Q: What does r2SCAN give for L12 Pt3Sn (space group Pm-3m)?
A: The D(E) averaged from about 0.2 eV below to about 0.2 eV above EF is 0.273 states/eV per atom and the ⟨vF⟩ is 3.202 10⁵ m/s.